| formula | symmetry | system | functional | volume per atom [A^3/atom] |
|---|---|---|---|---|
| Mg2Cd3Se3Te2 | R3m | -1.2% uniaxial strain along [0001] | SevenNet-0 (machine-learned potential) | 31 |